| Compound | Symmetry | Theory | Remark | Result |
|---|---|---|---|---|
| AlAs0.625Sb0.375/In0.1875Al0.8125As heterojunction, (001) orientation, at the in-plane lattice constant of InP | - | HSE06 + SOC | - | conduction band step from the first layer to the second layer -0.0536 eV; valence band step from the second layer to the first layer 0.284 eV; computed band gap Eg of the first layer 1.52 eV; computed band gap Eg of the second layer 1.75 eV |
| In2AlN3 | Cmc21, no. 36 | r²SCAN+rVV10, without spin-orbit coupling, over all directions | - | me* 0.16 mₑ |
| film of cubic Ag (100) on tetragonal MgSiAs2 (110), fit 3 | - | r²SCAN+rVV10 | - | shortest nearest-neighbor distance across the interface 2.53 Å; interfacial dipole energy -0.370 eV |
| cubic Au (110)/hexagonal YCuO2 (11-22) interface, fit 3 | - | r²SCAN+rVV10 with HSE06 band edges | this method failed a lab check: a barrier's change between two metals on one substrate | barrier height ΦBn 2.47 eV; barrier height ΦBp 1.46 eV |